First-principles data

SrPb2N2 (P-3m1) | DFT (r2SCAN) | density: 8.342 g/cm³ | mean distance to the nearest neighbour: 2.467 Å | lattice constant a: 3.579 Å | lattice constant c: 9.510 Å | mean distance from the Pb site to its 4 nearest neighbours: 2.710 Å
Ni4Se (P-421c) | DFT (PBEsol) | density: 8.881 g/cm³ | mean distance to the nearest neighbour: 2.273 Å | lattice constant a: 4.734 Å | lattice constant c: 5.236 Å | mean distance from the Ni site to its 12 nearest neighbours: 2.597 Å